Simulation summary

ZnCu (space group R$\bar{3}$m), Mg atom occupying a Zn lattice site, substitution level 1/16 by DFT-PBE (remark: doubtful: it includes the strain energy of another functional's geometry) -> energy of substitution 0.26 eV
SnGeSi$_6$O$_{16}$ (space group Fmmm) by DFT-PBE -> average bond length from Sn to its 6 closest atoms 1.994 angstrom
GeC (space group Imm2), neutral vacant Ge site (site 2 of 3), 30-atom simulation cell by DFT-PBE -> D(E) averaged from about 0.4 eV below to about 0.4 eV above E$_F$ 0.267 states/eV per atom
Sn$_3$Ge (space group P$\bar{4}$m2) by GFN1-xTB (tight binding) -> ΔE$_{mix}$ vs. Fd$\bar{3}$m Ge and Fd$\bar{3}$m Sn -181.4 meV atom⁻¹